{"compound": "a-Si3N4 surface bearing 4.3 NH2 groups and 4.3 NH groups per nm²", "system": "reaction C4H7O2* + H2O → nPrCOOH + OH* at a full inhibitor layer of butanoic acid (bound by nPrCOOH + NH2* → C4H7O2* + NH3; 4.3 per nm²), simulation cell cross-section 1.16 nm²", "method": "HSE06-D3(BJ)//r²SCAN+rVV10", "remark": "r2SCAN+rVV10 missed its lab check on layers' densities and losses; a higher saddle may lie on the way; a lower path may exist; an unconfirmed saddle; its edge-sharing tetrahedra may be unusually reactive; one patch of a glass that a learned potential made; the slab has a lower form", "activation energy from the adsorbed state [eV]": 0.95, "transition-state level, with the zero of energy at the separated reactants [eV]": 0.30}
{"compound": "amorphous HfO2 with 6.7 OH per 100 Å² of surface", "system": "reaction C11H19O2* + H2O → Hthd + OH* at a full inhibitor layer of 2,2,6,6-tetramethyl-3,5-heptanedione (enol) (bound by Hthd + OH* → C11H19O2* + H2O; 1.7 per nm²), simulation cell cross-section 1.19 nm²", "method": "ωB97M-V//r²SCAN+rVV10", "remark": "r2SCAN+rVV10 missed its lab check on layers' densities and losses; crowded by its periodic images; one patch of a glass that a learned potential made", "activation energy from the adsorbed state [eV]": 1.87, "transition-state level, with the zero of energy at the separated reactants [eV]": 0.70}
{"compound": "clean ruthenium (0001) surface", "system": "reaction Ir(acac)3 → C15H20IrO6* + H* (by C-H scission; Ir(acac)3 = tris(acetylacetonato)iridium), simulation cell cross-section 1.57 nm²", "method": "RPBE//r²SCAN+rVV10", "remark": "r2SCAN+rVV10 missed its lab check on barriers; crowded by its periodic images; the adsorbed molecule has a nearly broken bond", "activation energy from the adsorbed state [eV]": 0.52}
{"compound": "clean tungsten (110) surface", "system": "reaction LaCp3 → LaCp3* (between the inhibitors; LaCp3 = tris(cyclopentadienyl)lanthanum) at a full inhibitor layer of (dimethylamino)trimethylsilane (bound by SiMe3(NMe2) → SiC5H14N* + ½ H2; 2.0 per nm²), simulation cell cross-section 1.48 nm²", "method": "optB88-vdW//r²SCAN+rVV10", "remark": "not checked against measurements; may include the layer's own decomposition; the inhibitors move aside, over an unknown barrier; the top is only an upper limit; the top may be a constrained point on the way into the layer", "activation energy from the adsorbed state [eV]": 0.54}
{"compound": "amorphous SiO2 with 4.1 OH per 100 Å² of surface", "system": "reaction Co(CO)3(NO) → Co(CO)2(NO)* + CO, simulation cell cross-section 1.45 nm²", "method": "r²SCAN+rVV10", "remark": "this method missed its lab check on barriers; one patch of a glass that a learned potential made; the slab has a lower form", "activation energy from the adsorbed state [eV]": 1.59, "transition-state level, with the zero of energy at the separated reactants [eV]": 0.89}
{"compound": "bare TiN(100)", "system": "reaction [C4H9S]* + Ru(EtCp)(NC4H4) → EtCp* + [C4H9S]Ru(NC4H4) (Ru(EtCp)(NC4H4) = (ethylcyclopentadienyl)(pyrrolyl)ruthenium) at a full inhibitor layer of butanethiol (bound by BuSH → C4H9S* + ½ H2; 5.6 per nm²), 1.78 nm² cell", "method": "r²SCAN+rVV10", "remark": "not checked against measurements; from a constrained structure, not a true saddle; its electronic state is in doubt; the reference layer relaxed to a lower form", "activation energy from the adsorbed state [eV]": 8.49}
{"compound": "a-Al2O3 with 7.2 F/nm²", "system": "reaction F* + MoCl5 → Cl* + MoFCl4, simulation cell cross-section 1.11 nm²", "method": "rev-vdW-DF2//r²SCAN+rVV10", "remark": "r2SCAN+rVV10 missed its lab check on barriers; includes a rearrangement of the surface; one patch of a glass that a learned potential made; other bonds change too; the adsorbed molecule has a nearly broken bond; the slab has a lower form", "activation energy from the adsorbed state [eV]": 0.35}
{"compound": "chlorine-passivated Si0.5Ge0.5(100)-(2×1) surface with a single Cl on every dimer atom", "system": "reaction Cl* + SiH3Cl → H* + SiH2Cl2, simulation cell cross-section 1.22 nm²", "method": "r²SCAN+rVV10", "remark": "this method missed its lab check on barriers; one random arrangement of the alloy", "activation energy from the adsorbed state [eV]": 1.40, "transition-state level, with the zero of energy at the separated reactants [eV]": 1.20}
{"compound": "amorphous WO3 with 4.1 OH per nm² (a model of tungsten's native oxide), carrying the product of O-H* + Ru(dmpd)2 → O-Ru(dmpd)* + Hdmpd", "system": "reaction Ru(dmpd)* + H2 → RuH* + Hdmpd, 1.46 nm² cell", "method": "HSE06-D3(BJ)//r²SCAN+rVV10", "remark": "not checked against measurements; one patch of a glass that a learned potential made; the precursor's own reaction is doubtful", "activation energy from the adsorbed state [eV]": 0.40, "transition-state level, with the zero of energy at the separated reactants [eV]": -0.19, "adsorbed-product state energy with respect to the isolated reactants [eV]": -0.40}
{"compound": "wurtzite CoO(0001) with 5.7 bridging OH per nm² (a model of cobalt's native oxide), carrying the product of O-H* + Mo(NtBu)2(NMe2)2 → O-Mo(NtBu)2(NMe2)* + HNMe2", "system": "reaction Mo(NtBu)2(NMe2)* + H2 → MoH(NtBu)(NHtBu)(NMe2)*, simulation cell cross-section 1.40 nm²", "method": "r²SCAN+rVV10", "remark": "not checked against measurements; the reference surface relaxed to a lower form", "activation energy from the adsorbed state [eV]": 0.98, "transition-state level, with the zero of energy at the separated reactants [eV]": 0.91, "adsorbed-product state energy with respect to the isolated reactants [eV]": -0.32}
{"compound": "amorphous MoO3 with 4.1 OH per nm² (a model of molybdenum's native oxide), carrying the product of O-H* + MoO2(acac)2 → O-MoO2(acac)* + Hacac", "system": "reaction MoO2(acac)* + H2 → MoHO2* + Hacac, simulation cell cross-section 1.46 nm²", "method": "rev-vdW-DF2//r²SCAN+rVV10", "remark": "not checked against measurements; from a constrained structure, not a true saddle; one patch of a glass that a learned potential made; the precursor's own reaction is doubtful", "activation energy from the adsorbed state [eV]": 1.45, "transition-state level, with the zero of energy at the separated reactants [eV]": 1.36}
{"compound": "bare Ge(100), with buckled dimers (p(2×2))", "system": "reaction Si2H6 → SiH3* + SiH3*, 1.28 nm² cell", "method": "rev-vdW-DF2//r²SCAN+rVV10", "remark": "r2SCAN+rVV10 missed its lab check on barriers; a higher saddle may lie on the way; a lower path may exist; an unconfirmed saddle", "activation energy from the adsorbed state [eV]": 0.82, "transition-state level, with the zero of energy at the separated reactants [eV]": 0.35}